Calculated properties

Q: What does r2SCAN meta-GGA give for a disordered solid solution of Cu<sub>3</sub>V<sub>0.5</sub>P<sub>1.5</sub>O<sub>8</sub> (space group P-1, No. 2)?
A: The average sphere-integrated spin moment magnitude per Cu atom is 0.68 μB.

Q: What does r2SCAN+U give for a disordered solid solution of Y<sub>2</sub>Mo<sub>1.25</sub>Ti<sub>0.75</sub>O<sub>7</sub> (space group I4<sub>1</sub>/a, No. 88)?
A: The average sphere-integrated spin moment magnitude per Mo atom is 1.12 μB.

Q: What does r2SCAN meta-GGA give for a disordered solid solution of Ni<sub>3</sub>Si<sub>0.5</sub>Ga<sub>0.5</sub> (space group Pm-3m, No. 221)?
A: The average sphere-integrated spin moment magnitude per Ni atom is 0.26 μB.

Q: What does r2SCAN meta-GGA give for a random alloy of LuGdO3 (space group Ia-3)?
A: The average sphere-integrated spin moment magnitude per Gd atom is 6.84 μB.

Task: estimate the r2SCAN+U result for a disordered solid solution of Ni<sub>2</sub>Si<sub>0.75</sub>Ge<sub>0.25</sub>O<sub>4</sub> (space group Fd-3m, No. 227).
Answer: average sphere-integrated spin moment magnitude per Ni atom 1.70 μB and average sphere-integrated spin moment magnitude per O atom 0.07 μB

Q: What does r2SCAN meta-GGA give for a disordered solid solution of ZrZnV (space group Fd-3m, No. 227)?
A: The average sphere-integrated spin moment magnitude per Zr atom is 0.22 μB and the average sphere-integrated spin moment magnitude per V atom is 1.27 μB.

Q: What does r2SCAN+U give for a random alloy of CaCu3Mn2Ti2O12 (space group Im-3)?
A: The average sphere-integrated spin moment magnitude per Cu atom is 0.64 μB, the average sphere-integrated spin moment magnitude per Mn atom is 2.57 μB and the average sphere-integrated spin moment magnitude per O atom is 0.07 μB.

Task: estimate the r2SCAN+rVV10 result for a random alloy of Si0.875Cr0.125Se2 (space group P21/c).
Answer: average sphere-integrated spin moment magnitude per Cr atom 2.10 μB